ordered WSe0.5STe0.5 (P1)
functional: r2SCAN+D3(BJ)
formation energy: -0.6 eV per atom

ordered LaGe0.5Si0.5 (Pmc2_1)
functional: r2SCAN meta-GGA
density of states within about 0.2 eV of the Fermi level: 0.801 states/eV per atom

CaSc2TiO6 (R-3)
functional: HSE06 hybrid DFT
remark: doubtful
hole mass (harmonic mean over directions): 1.115 m_e

MgTiIrTl (F-43m)
functional: DFT (PBEsol)
remark: doubtful
static dielectric constant: 42

Pt2Mo-type VNi2 (Immm), (010) biaxial strain, ε = +0.8%
functional: HSE12s
calculated band gap: 0.0 eV

ordered In0.5Al0.5As0.25P0.75 (P-4m2)
functional: HSE06 hybrid DFT
calculated band gap: 2.1 eV

GeAlSbSe (P3m1)
functional: HSE06+D3(BJ)
electron effective mass: 0.34 electron masses

Ta3GeC (Cmcm)
functional: r2SCAN+SOC
remark: doubtful: it includes the strain energy of another functional's geometry
formation energy: -0.6 eV per atom

BaSrCaFeO5 (Imm2)
functional: PET-OMat-S (machine-learned potential)
transverse speed of sound in a polycrystal: 2.941 km/s
elastic Debye temperature: 399.6 K

Li7O2Cl3 (I4/mmm), constrained to the Li7O2Br3 lattice
functional: HSE06 hybrid DFT
calculated band gap: 5.9 eV

CsCaBr2Cl (Cmmm)
functional: DFT-LDA
electron effective mass: 0.33 electron masses

AlSF (P4/nmm)
functional: rev-vdW-DF2
volume: 13 Å³ per atom

LiGaSi (P6_3/mmc)
functional: r2SCAN meta-GGA
remark: doubtful: the gap is so narrow that the bands may be inverted
hole mass (harmonic mean over directions): 0.272 m_e

Ba2BiNbO6 (R-3), +2% biaxial strain parallel to (0001), zero out-of-plane strain
functional: DFT (PBEsol)
lowest optical phonon at the zone centre (negative if imaginary): -64.64 cm⁻¹
mean electronic relative permittivity: 6.084
long-wavelength refractive index (mean over directions): 2.467
birefringence (extraordinary less ordinary index): -0.033

RhCu (Amm2)
functional: r2SCAN+rVV10
volume: 13 Å³ per atom

MgTiN2 (R-3m)
functional: HSE06 hybrid DFT
calculated band gap: 1.3 eV